Computed values

Formula, Space group, System, Method, Remark, Enthalpy relative to the rocksalt structure [meV/atom]
LiF, "Pm-3m, #221", pressurized to 6 GPa, DFT (LDA), doubtful: it includes the strain energy of another functional's geometry, 293.5
GeSe, "P6_3mc, #186", pressurized to 2 GPa, DFT-PBE, -, 164.0